Computed values

monoclinic AuPF6 (C2/c, #15); SevenNet-0 (machine-learned potential) (remark: doubtful: it relaxed to a cell whose proportions differ from the given one's by over 8%); energy per atom referenced to the Fm-3m structure -77.80 meV atom⁻¹